[r²SCAN] bromellite (beryllium oxide), migration of the boron interstitial, path: the lowest for long-range travel, charge +3 (remark: depends on the cell's size; not checked against measurements): migration barrier = 1.81 eV, migration volume (positive if pressure raises the barrier) = 7.4 Å³, slope of the migration barrier with tensile biaxial strain in the (001) plane = -161 meV/%, slope of the migration barrier with tensile strain under uniaxial stress along [100] (minimum over orientations) = -99 meV/%, slope of the migration barrier with tensile strain under uniaxial stress along [100] (maximum over orientations) = -36 meV/%
[PBEsol on r2SCAN geometries] TaB₂ (tantalum diboride) [P6/mmm], migration of the antimony interstitial (remark: not checked against measurements): migration barrier (within the (001) plane) = 1.95 eV, upper bound on the migration barrier (in all three dimensions) = 4.45 eV, solution energy at the highest saddle (against bulk Sb) = 16.33 eV